| Formula | Space group | Method | Lowest optical phonon at the zone centre (negative if imaginary) [cm⁻¹] |
|---|---|---|---|
| Ti<sub>3</sub>Pd<sub>4</sub> | I4/mmm | PET-OMAD-S (machine-learned potential) | 84.71 |